At the PBEsol level, MoWNbSi6 in Fmm2 shows a density of states within about 0.2 eV of the Fermi level of 0.284 states/eV per atom.

At the PBE+SOC level, a (001)-oriented film of CoIrSi2 (about 9 Å thick, with Pt for the outermost Ir) shows a density of states within about 0.2 eV of the Fermi level of 0.425 states/eV per atom.

According to PBEsol, the (11-20) surface of L11 CuNi in R-3m (8.7 Å film) has a density of states within about 0.2 eV of the Fermi level of 1.169 states/eV per atom.

At the r2SCAN level, IrLaP in I41md shows a density of states within about 0.2 eV of the Fermi level of 0.546 states/eV per atom.

At the PW91 level, Cu in Fm-3m shows a density of states within about 0.2 eV of the Fermi level of 0.296 states/eV per atom and a mean Fermi velocity of 11.00 10⁵ m/s.

At the RPBE level, CuCo (11-20) in P-6m2 (7.4 Å film) shows a density of states within about 0.2 eV of the Fermi level of 1.013 states/eV per atom, a spin polarisation near the Fermi level of -71.94 % and a largest spin moment on one atom of 1.824 μB.

At the r²SCAN+SOC level, W2GeSi3 (010) in Cmmm (11.9 Å film) shows a density of states within about 0.2 eV of the Fermi level of 0.370 states/eV per atom.

According to PBE, the (110) surface plane of austenite (Fe) (9.9 Å film) has a density of states within about 0.2 eV of the Fermi level of 1.351 states/eV per atom, a spin polarisation near the Fermi level of -8.68 % and a largest spin moment on one atom of 2.904 μB.

At the PBE level, a (100)-oriented film of SnAlY2Ge2 (about 10 Å thick (on the ordered crystal's own axes), with Lu for the outermost Y) (remark: doubtful) shows a density of states within about 0.2 eV of the Fermi level of 0.573 states/eV per atom.

According to LDA, a (111)-oriented film of Au (about 12 Å thick, with Fe for the outermost Au) has a density of states within about 0.2 eV of the Fermi level of 1.102 states/eV per atom, a spin polarisation near the Fermi level of -72.75 % and a largest spin moment on one atom of 2.851 μB.

At the PBE level, Sr2N (11-20) in R-3m (5.7 Å film) shows a density of states within about 0.2 eV of the Fermi level of 0.635 states/eV per atom.

According to RPBE, rock-salt TaC in Fm-3m has a density of states within about 0.2 eV of the Fermi level of 0.311 states/eV per atom and a mean Fermi velocity of 9.679 10⁵ m/s.

According to PBEsol, AgAl3 in C2/m has a density of states within about 0.2 eV of the Fermi level of 0.324 states/eV per atom.

According to rev-vdW-DF2, ZrSe3 in P21/m has a density of states within about 0.2 eV of the Fermi level of 0.109 states/eV per atom.

According to PBEsol, NiMn2Si (100) in I-4m2 (3.6 Å film) has a density of states within about 0.2 eV of the Fermi level of 1.211 states/eV per atom, a spin polarisation near the Fermi level of -58.47 % and a largest spin moment on one atom of 3.560 μB.

According to PBEsol, NiH (110) in Fm-3m (3.9 Å film) has a density of states within about 0.2 eV of the Fermi level of 1.003 states/eV per atom.